First-principles data

Compound  Space group  System  Method  Remark  Result
rhombohedral YOF  R-3m  N on O's site  r²SCAN  -  number of unpaired electrons (q = +5) 0.0; number of unpaired electrons (q = +4) 1; number of unpaired electrons (q = +2) 1; number of unpaired electrons (q = +1) 0.0; number of unpaired electrons (q = 0) 1; number of unpaired electrons (q = -1) 0.0
indium antimonide (InSb)  -  Bi on the In site (Bi<sub>In</sub>)  r2SCAN+rVV10  a lower state may be missing  number of unpaired electrons (q = +1) 1; μ_Bi in the PAW sphere at defect charge state q = +1 -0.01 μ_B
ordered In<sub>0.25</sub>Al<sub>0.75</sub>As  P-43m  Sr on the In site (Sr<sub>In</sub>), an ordered alloy  r²SCAN  the spin is unsure  number of unpaired electrons (q = 0) 1; number of unpaired electrons (q = -1) 0.0
ordered AlSb<sub>0.5</sub>As<sub>0.5</sub>  P-4m2  Ti interstitial (Ti<sub>i</sub>), an ordered alloy  r2SCAN+rVV10  the spin is unsure; a lower state may be missing  number of unpaired electrons (q = +2) 2; number of unpaired electrons (q = +1) 3; μ_Ti in the PAW sphere at defect charge state q = +2 1.45 μ_B; μ_Ti in the PAW sphere at defect charge state q = +1 1.81 μ_B
LiNbO3-type lithium tantalate  -  Sc on the Li site (Sc<sub>Li</sub>)  r²SCAN  -  number of unpaired electrons (q = +2) 0.0; number of unpaired electrons (q = +1) 1
orthorhombic Sb2Se3  Pnma  W on Sb's site, on the 4c site with 5 Se neighbours at a mean 2.84 Å  r2SCAN+rVV10  the spin is unsure; a lower state may be missing  number of unpaired electrons (q = +3) 0.0; number of unpaired electrons (q = +2) 1; number of unpaired electrons (q = +1) 2; number of unpaired electrons (q = 0) 3
MgZnO2  Pmc21  interstitial Mo, an ordered alloy  r²SCAN  the spin is unsure; a lower state may be missing; the guest may have taken a host atom's site  number of unpaired electrons (q = +4) 2